Simulation summary

LuNi$_{4}$Sn (F$\bar{4}$3m, cubic) was studied in PBE, where its electronic DOS in a window of about ±0.4 eV centered on the Fermi energy equals 0.921 states/eV per atom.
A (110)-cut slab of Mo (molybdenum) (around 9 Å in thickness) was studied in PBE, where its theoretical energy gap equals 0.00 eV.
Within r2SCAN, ordered Ga$_{0.5}$Al$_{0.5}$As$_{0.5}$Sb$_{0.5}$ (P3m1, trigonal) is found to have a theoretical minimum direct band gap of 0.831 eV.
half-Heusler TiPtSn was studied in MS2, where its theoretical width of the largest electronic gap close to E$_{F}$ equals 0.924 eV and its theoretical energy gap between occupied and unoccupied states equals 0.924 eV.
Within PBE+D3, oxygen-site nitrogen (N$_\text{O}$) in wurtzite zinc oxide (1 out of 18) is found to have a net spin magnetisation per cell of 0.935 μB and a maximum atom-resolved spin moment of 0.245 μB.
Within PBE, the (110) facet of AlN (aluminum nitride) (F$\bar{4}$3m, cubic) (4.6 Å thin film) is found to have a valence band maximum below the vacuum level of 5.16 eV. In experiments on AlN (P63mc), the ionisation energy is 9.5 eV (air-exposed epitaxial film, unchanged after sputter and anneal, synchrotron ARUPS).
Within PBE, a TiMoC(11$\bar{2}$0) slab (P3m1, trigonal) (6.0 Å thin film) is found to have a specific surface energy of 3.00 J m⁻².
Within r2SCAN, ordered In$_{0.8}$Ga$_{0.2}$Te (R$\bar{3}$m, rhombohedral) is found to have an electronic DOS in a window of about ±0.4 eV centered on the Fermi energy of 0.430 states/eV per atom.